Computed values

Calculations on Mg2ScCr3Se8 [No. 166] with r2SCAN and PBEsol+U yield an optical permittivity ε_opt of 9.58, an ε_ion of 4.03, a real part of the refractive index of 3.09, a birefringence Δn of 0.067, a normal-incidence reflectance below the band gap of 0.262 and a high-frequency polarizability α∞ of 56.3 Å³ per formula unit.
With HSE06 hybrid DFT, we obtain for Ba2ZnSe2F2 [No. 115] an optical permittivity ε_opt of 4.44, a real part of the refractive index of 2.11, a birefringence Δn of 0.222, a normal-incidence reflectance below the band gap of 0.127 and a high-frequency polarizability α∞ of 20.9 Å³ per formula unit.
Calculations on NaZnMoO4(OH) [No. 62] with HSE06 hybrid DFT yield an optical permittivity ε_opt of 3.08, a real part of the refractive index of 1.76, a birefringence Δn of 0.066, a normal-incidence reflectance below the band gap of 0.075 and a high-frequency polarizability α∞ of 10.8 Å³ per formula unit.
Calculations on ZnNiF6 [No. 148] with HSE06 hybrid DFT yield an optical permittivity ε_opt of 3.28, a real part of the refractive index of 1.81, a birefringence Δn of 0.045, a normal-incidence reflectance below the band gap of 0.083 and a high-frequency polarizability α∞ of 9.12 Å³ per formula unit.
With HSE06 hybrid DFT, we obtain for LiCaMgSiN3 [No. 12] an optical permittivity ε_opt of 4.27, a real part of the refractive index of 2.07, a birefringence Δn of 0.054, a normal-incidence reflectance below the band gap of 0.121 and a high-frequency polarizability α∞ of 10.1 Å³ per formula unit.
Calculations on Mg3TeO6 [No. 146] with HSE06 hybrid DFT yield an optical permittivity ε_opt of 3.15, a real part of the refractive index of 1.78, a birefringence Δn of 0.010, a normal-incidence reflectance below the band gap of 0.078 and a high-frequency polarizability α∞ of 10.6 Å³ per formula unit.
Calculations on MnW3(PO4)6 [No. 146] with HSE06 hybrid DFT yield an optical permittivity ε_opt of 3.63, a real part of the refractive index of 1.90, a birefringence Δn of 0.008, a normal-incidence reflectance below the band gap of 0.097 and a high-frequency polarizability α∞ of 52.4 Å³ per formula unit.
Calculations on IrP2 [No. 14] with HSE06 hybrid DFT yield an optical permittivity ε_opt of 13.9, a real part of the refractive index of 3.73, a birefringence Δn of 0.150, a normal-incidence reflectance below the band gap of 0.333 and a high-frequency polarizability α∞ of 8.87 Å³ per formula unit.
With r2SCAN meta-GGA, we obtain for Cu2B2SeS3 [No. 5] an optical permittivity ε_opt of 8.08, an ε_ion of 1.25, a real part of the refractive index of 2.84, a birefringence Δn of 0.085, a normal-incidence reflectance below the band gap of 0.230 and a high-frequency polarizability α∞ of 19.7 Å³ per formula unit.
With HSE06 hybrid DFT, we obtain for Bi3SbS6 [Cmc21] an optical permittivity ε_opt of 11.1, a real part of the refractive index of 3.34, a birefringence Δn of 0.315, a normal-incidence reflectance below the band gap of 0.290 and a high-frequency polarizability α∞ of 48.3 Å³ per formula unit.
In experiments on CaMgSi2O6 (C2/c), the refractive index is 1.685 (diopside, single crystal, at 589 nm, mean of the principal indices) and the size of the birefringence is 0.029 (diopside, single crystal, natural gem mineral). With r2SCAN meta-GGA, we obtain for clinopyroxene CaMgSi2O6 an optical permittivity ε_opt of 2.85, an ε_ion of 5.20, a real part of the refractive index of 1.69, a birefringence Δn of 0.037, a normal-incidence reflectance below the band gap of 0.066 and a high-frequency polarizability α∞ of 10.0 Å³ per formula unit.
With HSE06 hybrid DFT, we obtain for CuU3O10 [P-1] an optical permittivity ε_opt of 4.26, a real part of the refractive index of 2.06, a birefringence Δn of 0.186, a normal-incidence reflectance below the band gap of 0.121 and a high-frequency polarizability α∞ of 25.6 Å³ per formula unit.
With r2SCAN meta-GGA, we obtain for Ba3Tm4O9 [No. 155] an optical permittivity ε_opt of 3.92, a real part of the refractive index of 1.98, a birefringence Δn of 0.035, a normal-incidence reflectance below the band gap of 0.108, a high-frequency polarizability α∞ of 30.7 Å³ per formula unit and a largest ωLO among the polar modes of 693 1/cm.
With r2SCAN meta-GGA, we obtain for CdV2O6 [No. 12] an optical permittivity ε_opt of 4.34, an ε_ion of 7.44, a real part of the refractive index of 2.08, a birefringence Δn of 0.208, a normal-incidence reflectance below the band gap of 0.124 and a high-frequency polarizability α∞ of 15.4 Å³ per formula unit.
Calculations on Cu2TiSe3 [C2/m] with r2SCAN meta-GGA yield an optical permittivity ε_opt of 15.1, an ε_ion of 7.31, a real part of the refractive index of 3.89, a birefringence Δn of 1.020, a normal-incidence reflectance below the band gap of 0.349 and a high-frequency polarizability α∞ of 23.1 Å³ per formula unit.
With r2SCAN meta-GGA, we obtain for Sc6TeO12 [R-3] an optical permittivity ε_opt of 4.34, an ε_ion of 13.5, a real part of the refractive index of 2.08, a birefringence Δn of 0.039, a normal-incidence reflectance below the band gap of 0.124 and a high-frequency polarizability α∞ of 27.2 Å³ per formula unit.